Q: What does r2SCAN+rVV10 give for BiCaSe$_{4}$Y (space group P2/m)?
A: The volume is 28 Å³ per atom.

Task: estimate the r2SCAN+rVV10 result for Bi$_{3}$Sr$_{2}$Zn$_{2}$ (space group Cmcm).
Answer: volume 29 Å³ per atom